* Ge5SbTe7 (Cm): r2SCAN+rVV10 magnetic moment 0.00 μB per atom
* NaCd2InS4 (Pmn21): HSE calculated minimum vertical gap between the valence and conduction bands 2.62 eV, ρ 3.89 g/cm³, decomposition energy (negative if stable) 5 meV atom⁻¹
* alpha-Zn3(PO4)2 (C2/c), temperature: 300: Boltzmann equation in the hybrid HSE06 direction-averaged lattice thermal conductivity κ_lat at 300 K from the HSE06 phonon BTE 3.35 W m⁻¹ K⁻¹, HSE06-BTE phonon thermal conductivity at 300 K, minimised over all directions 2.56 W m⁻¹ K⁻¹, max-to-min anisotropy ratio of the phonon thermal conductivity at 300 K from HSE06 BTE calculations 1.49, mean relative phonon linewidth at 300 K (BTE, HSE06) 2.45 %, coherence fraction κC/κL at 300 K (HSE06, BTE) 8.27 %
* hexagonal GdCdSn(11-20) surface (P6₃/mmc): r²SCAN surface energy 0.96 J m-2
* trigonal Sr₃NiOs₂O₉ (P-3m1): Meep, on r2SCAN with the gap of HSE06 polarization extinction ratio (PER) of the wire grid at 193 nm 27.1 dB, TM transmittance of the wire-grid polarizer at 193 nm 32 %
* tetragonal Ba₄LaO₅(130) surface (I4): r²SCAN surface energy 0.42 J m-2
* monoclinic BaBi₂O₄ (C2/m): HSE06, with r2SCAN's spin-orbit correction calculated bandgap of the photodiode absorber 3.91 eV
* cubic MnNi₆As (Fm-3m): r2SCAN+rVV10 atomic volume 11.1 Å³ per atom
* Zn2SeS (R3m): r²SCAN formation energy -0.90 eV/atom
* monoclinic BaSrCoN₂(20-1) surface (C2/m): r²SCAN surface energy 0.54 J m-2
* tetragonal ordered CdTe₀.₂₅Se₀.₅S₀.₂₅ (I-42m): r2SCAN+rVV10 magnetic moment 0.00 μB per atom
* monoclinic Cu₂HgSiTeS₃ (Cm): r2SCAN+rVV10 magnetic moment 0.00 μB per atom
* rhombohedral Sc₂AsSe (R-3m), spin-orbit: if heavy: r²SCAN lowest principal value of ρe-ph at 300 K from r2SCAN with any correction for spin-orbit interaction 17.68 μΩ cm, resistivity along the most resistive direction divided by that along the least resistive (r²SCAN, any spin-orbit correction included) 1.25, r2SCAN Ziman electron-phonon resistivity at 77 K, SOC-corrected where applicable 2.24 μΩ cm, d ln ρe-ph/dT at T = 300 K (r2SCAN, SOC-corrected where applicable) 0.377 % per K, Drude relaxation time at 300 K (r2SCAN, with any spin-orbit correction) 12.4 fs, plasma energy ħω_p calculated with r2SCAN, including any SOC shift 4.57 eV
* orthorhombic NaAu₂Ga (Pnma): r²SCAN formation energy -0.35 eV/atom
* monoclinic CrV₂S₄ (C2/m), gap: HSE06, wavelength: 248, period: 100, width: 30, height: 150: an index that was given by hand (remark: with an index that was given by hand) polarization extinction ratio (PER) of the wire grid at 248 nm 28.3 dB, TM transmittance of the wire-grid polarizer at 248 nm 45 %, thin-film refractive index (n) at λ = 248 nm 1.98, k (film, λ = 248 nm) 2.19
* monoclinic Cu₂ZnSiSe₃S (Cm): Boltzmann equation in r2SCAN relative coherence contribution to the lattice thermal conductivity at 300 K (BTE, r2SCAN) 2.02 %, ratio of maximum to minimum directional lattice thermal conductivity at 300 K from the Boltzmann transport equation with the r2SCAN functional 1.04, κ_lat along the lowest-conductivity axis (T = 300 K, BTE, r²SCAN) 5.22 W m⁻¹ K⁻¹, mean phonon Γ/ω at 300 K (r2SCAN BTE) 2.39 %, BTE-calculated mean phonon thermal conductivity κph at 300 K using the r²SCAN functional 5.29 W m⁻¹ K⁻¹